Computed values

InFeF3 (indium iron fluoride) (Pm-3m, no. 221) by GGA-PBEsol => unit-cell edge length a 4.133 angstrom
MgAl2Se4 (magnesium aluminum selenide) (I-42m, no. 121) by HSE => unit-cell edge length a 5.453 angstrom, length of lattice vector c 11.90 angstrom, mass per unit volume 3.700 g/cm3, average nearest-neighbor distance ⟨dNN⟩ 2.431 angstrom, average nearest-neighbor distance around Se (CN = 3) 2.461 angstrom
AlB2P2As (C2, no. 5) by HSE => unit-cell edge length a 10.78 angstrom, length of lattice vector b 4.937 angstrom, length of lattice vector c 7.002 angstrom
FeIr7 (I4/mmm), Pt substituting for Fe, 1 in 4 by GGA-PBEsol => unit-cell edge length a 5.392 angstrom, length of lattice vector c 7.626 angstrom, average distance from the dopant site to its 12 nearest neighbors 2.733 angstrom, relative variation of the volume per atom 0.678 %
Sr2SnO4 (strontium tin oxide) (Cmce, no. 64), Ca replacing Sr, 1 in 8 by r²SCAN => unit-cell edge length a 5.706 angstrom, length of lattice vector b 12.56 angstrom, length of lattice vector c 5.762 angstrom, average distance from the dopant site to its 8 nearest neighbors 2.679 angstrom, relative variation of the volume per atom -0.799 %
Pd2S3 (palladium sulfide) (Pmmn, no. 59) by r²SCAN+D3(BJ) => unit-cell edge length a 5.709 angstrom, length of lattice vector b 5.793 angstrom, length of lattice vector c 6.369 angstrom
Mo-Al compound MoAl5 (P6322, no. 182), Mn replacing Mo, 1 in 6 by r²SCAN => unit-cell edge length a 4.855 angstrom, length of lattice vector c 8.795 angstrom, average distance from the dopant site to its 12 nearest neighbors 2.736 angstrom, relative variation of the volume per atom -1.123 %
LaPt2Ag3 (P6/mmm), Sr substituting for La, 1 in 6 by r²SCAN => unit-cell edge length a 5.473 angstrom, length of lattice vector c 4.616 angstrom, average distance from the dopant site to its 6 nearest neighbors 3.244 angstrom, relative variation of the volume per atom 0.255 %